{"compound": "ruthenium adatom on tantalum (110)", "method": "r2SCAN+rVV10", "distance to the closest Ta atom at the energetically most favorable site [angstrom]": 2.41, "adsorption height at the most stable site, measured from the clean surface's topmost atom [angstrom]": 1.70, "Bader charge at the most stable site [e]": -1.00, "unsigned Hirshfeld spin moment of the adatom in its ground-state adsorption site [Bohr magnetons]": 0.00}